- TaW2C2 (R-3m): DFT (r2SCAN) incompressibility 337 GPa
- Mg3MnNi8 (R3m): DFT (r2SCAN) (remark: the magnetic order is undecided) maximum on-site magnetic moment 4.04 μB, saturation magnetization 0.57 T, abs((N_↑ − N_↓)/(N_↑ + N_↓)) at EF 51 %, energy change from FM to the most stable non-FM ordering 2 meV per magnetic atom